DFT results

Mo1 O12 W3 (I4mm, #107)
functional: DFT (r2SCAN)
remark: doubtful
electron effective mass: 0.27 m₀

perovskite KZnF3 (Pm-3m), -2.25% uniaxial strain along [001]
functional: DFT (PBEsol)
electron effective mass: 0.44 m₀

Cs1 I6 Pt1 Rb1 (F-43m, #216)
functional: DFT (PBEsol)
electron effective mass: 0.31 m₀

orthorhombic SrSnO₃ (Pnma, #62)
functional: DFT (r2SCAN)
electron effective mass: 0.36 m₀

La3 O6 Y1 (Pm, #6), -1.5% biaxial strain in the (001) plane, other dimensions held
functional: DFT (PBEsol)
electron effective mass: 1.21 m₀

Al1 O6 Sc1 Y2 (P-6m2, #187), at 3 GPa
functional: MS2
electron effective mass: 0.89 m₀

Al1 Ga2 N6 Sc3 (Cm, #8)
functional: DFT (PBEsol)
electron effective mass: 0.41 m₀

Ga5Al3N8 (Cm), -1.2% biaxial strain in the (001) plane
functional: DFT (LDA)
electron effective mass: 0.23 m₀